Formula  Space group  Theory  Mean atomic volume [Å³ per atom]
La5Ir2In  I4/mcm  r2SCAN meta-GGA  30